{"compound": "hafnium(IV) oxide", "space_group": "Pca2₁", "system": "Ti_Hf-Y_Hf complex, charge 0, spin 1/2, about C1 symmetry, nucleus: O with 2 Hf at 2.13 to 2.25 Å, 1 Ti at 2.15 Å and 1 O at 2.25 Å, with the most spin", "method": "HSE06", "remark": "a lower, rearranged state exists; the electron may be partly the host's own", "principal ¹⁷O hyperfine value (smallest in size) [MHz]": 31.5, "principal ¹⁷O hyperfine value (middle in size) [MHz]": 33.7, "principal ¹⁷O hyperfine value (largest in size) [MHz]": -251, "core-polarization part of the isotropic ¹⁷O hyperfine coupling [MHz]": 81.9}